Computed values

According to HSE06 band edges on the r2SCAN+rVV10 line-up, a (001)-oriented ferroelectric KNbO3 film (P4mm) sandwiched between short-circuited cobalt-terminated CoAl(001) electrodes (16 cation planes thick, ending in NbO2 below and KO above, CsCl-type CoAl strained to fit the film, abrupt single-domain model, polarized toward the top interface) (remark: this method missed its lab check; carriers spilled into the film in r2SCAN+rVV10, so barriers and fields reflect a pinned band edge, not the interface) has an electron barrier (interface that the polarization points away from) of 0.67 eV, an electron barrier (interface that the polarization points toward) of 0.05 eV, a hole barrier (interface that the polarization points away from) of 2.24 eV and a hole barrier (interface that the polarization points toward) of 2.85 eV.

At the LDA on r2SCAN+rVV10 geometries level, a RuAl(110)/Pca2_1-Hf0.5Zr0.5O2(001)/RuAl(110) heterostructure under short-circuit boundary conditions (8 cation planes thick, ordered alloy, CsCl-type RuAl strained to fit the film, abrupt single-domain model, polarization counted from cubic fluorite, with 1/2 H added for each outermost cation at its top interface, polarized toward the top interface) (remark: the same calculation in HSE06 missed its lab check) shows an electron barrier (interface that the polarization points away from) of 1.33 eV, an electron barrier (interface that the polarization points toward) of 1.61 eV, a hole barrier (interface that the polarization points away from) of 2.66 eV and a hole barrier (interface that the polarization points toward) of 2.38 eV.

According to PBEsol with a finer k-mesh on r2SCAN+rVV10 geometries, a shorted capacitor of wurtzite Ga0.67Sc0.33N (0001) between Al-ended IrAl(001) electrodes (8 cation planes thick, ordered alloy with zigzag chains of the rarer cation, CsCl-type IrAl strained to fit the film, abrupt single-domain model) (remark: the same calculation in HSE06 missed its lab check) has an electron barrier (interface that the polarization points away from) of 0.45 eV, an electron barrier (interface that the polarization points toward) of 1.63 eV, a hole barrier (interface that the polarization points away from) of 2.61 eV and a hole barrier (interface that the polarization points toward) of 1.43 eV.

At the HSE06 band edges on the r2SCAN+rVV10 line-up level, a short-circuited MoN(0001)/Al0.86B0.14N(0001)/MoN(0001) capacitor with a wurtzite film and N-terminated electrodes (8 cation planes thick, ordered alloy with zigzag chains of the rarer cation, NiAs-type MoN strained to fit the film, abrupt single-domain model) (remark: this method missed its lab check; the electrode is strained by up to 6.4%; an electrode reconstructed; sensitive to spin) shows an electron barrier (interface that the polarization points away from) of 4.54 eV, an electron barrier (interface that the polarization points toward) of 3.02 eV, a hole barrier (interface that the polarization points away from) of 1.20 eV and a hole barrier (interface that the polarization points toward) of 2.72 eV.